gas-phase dissociation SiH3(OEt) → SiH2(OEt) + H / PBE0-D3(BJ)//ωB97X-D3(BJ) (remark: not checked against measurements) / BDE(0 K) 3.71 eV
removal of one hydrogen atom from an isolated CHF2CN molecule to leave CF2CN, parent molecule: difluoroacetonitrile / B2GP-PLYP-D3(BJ)//ωB97X-D3(BJ) (remark: not checked against measurements) / BDE(0 K) 4.06 eV
gas-phase dissociation SiH2(OMe)2 → SiH2(OMe) + OCH3 / PBE0-D3(BJ)//ωB97X-D3(BJ) (remark: not checked against measurements) / BDE(0 K) 4.72 eV
the gas-phase dissociation CFClI2 → CFI2 + Cl / B2GP-PLYP-D3(BJ)//ωB97X-D3(BJ) (remark: not checked against measurements) / BDE(0 K) 3.05 eV
the gas-phase dissociation GeMe2(vinyl) → GeMe(vinyl) + CH3 / CCSD(T)//ωB97X-D3(BJ) (remark: not checked against measurements) / BDE(0 K) 2.00 eV
removal of one hydrogen atom from an isolated HCHO molecule to leave HCO / ωB97M-V//ωB97X-D3(BJ) (remark: not checked against measurements) / BDE(0 K) 3.71 eV
the gas-phase dissociation GaClBr → GaBr + Cl / r2SCAN-D4//ωB97X-D3(BJ) (remark: not checked against measurements) / BDE(0 K) 2.30 eV
gas-phase dissociation SiCl2(NMe3) → SiCl2 + NMe3 / CCSD(T)//ωB97X-D3(BJ) (remark: not checked against measurements) / BDE(0 K) 1.21 eV